{"compound": "zirconium manganese boride Zr2Mn6B", "space_group": "Fm-3m, No. 225", "system": "spins parallel", "method": "PBEsol", "maximum atom-resolved spin moment [Bohr magnetons]": 1.835, "DOS within ~0.2 eV of EF [states/eV per atom]": 1.014, "spin polarisation of the electronic states near the Fermi level [%]": -35.78}
{"compound": "BaLaFeAsO6", "space_group": "Cm, No. 8", "method": "r2SCAN", "maximum atom-resolved spin moment [Bohr magnetons]": 3.605}
{"compound": "Pd-Co compound Pd3Co2", "space_group": "Cmmm, No. 65", "system": "spins 120° spiral", "method": "LDA", "maximum atom-resolved spin moment [Bohr magnetons]": 1.538, "E − E(parallel-spin start) [meV per Co atom]": 237.6}
{"compound": "zinc manganese tungsten oxide Zn2MnWO6", "space_group": "P21/c, No. 14", "method": "HSE06", "maximum atom-resolved spin moment [Bohr magnetons]": 4.515}